Calculated properties

At the r²SCAN+rVV10, against HSE06's band edges level, the point defect S_{Br} in Br4Ge2Se4Si (P222_1) shows an acceptor CTL w.r.t. VBM of 1.59 eV, a deepest defect level measured from the nearest band edge of 1.19 eV, a defect emission peak energy of 0.76 eV and a classical energy barrier to non-radiative capture at the defect of 0.33 eV. At the r²SCAN, against HSE06's band edges level, the point defect Tl_{Pb} in PbRaS2 (P2_1/c) shows an acceptor CTL w.r.t. VBM of 0.77 eV, a deepest defect level measured from the nearest band edge of 0.77 eV, an acceptor PL peak energy of 0.95 eV and a classical energy barrier to non-radiative capture at the defect of 0.31 eV. According to r²SCAN, against HSE06's band edges, the point defect Vac_{O} in O4ThZr (C2/c) has an acceptor CTL w.r.t. VBM of 5.20 eV and a deepest defect level measured from the nearest band edge of 2.29 eV. At the r²SCAN+rVV10, against HSE06's band edges level, P on S's site in zinc-blende ZnS (F-43m) shows an acceptor CTL w.r.t. VBM of 1.12 eV, a deepest defect level measured from the nearest band edge of 1.12 eV and an acceptor PL peak energy of 1.96 eV. According to a hydrogen-like model (on r²SCAN+rVV10's band mass), Be on Al's site in CuAlS2 (Pna21) (remark: a hydrogen-like estimate) has an acceptor CTL w.r.t. VBM of 0.23 eV and a deepest defect level measured from the nearest band edge of 0.23 eV. According to r²SCAN, against HSE06's band edges, the point defect N_{O} in Na2O4TlV (I-42m) has an acceptor CTL w.r.t. VBM of 1.63 eV, a deepest defect level measured from the nearest band edge of 1.63 eV and a classical energy barrier to non-radiative capture at the defect of 1.06 eV. According to a hydrogen-like model (on r²SCAN's band mass), interstitial H in Sr2Nb2SiO7 (Pca21) (remark: a hydrogen-like estimate) has an acceptor CTL w.r.t. VBM of 0.07 eV and a deepest defect level measured from the nearest band edge of 0.07 eV. According to r²SCAN, against HSE06's band edges, the point defect N_{O} in O5Sr2W (P2_1/c) has an acceptor CTL w.r.t. VBM of 1.18 eV and a depth of the deepest nitrogen defect level of 1.18 eV.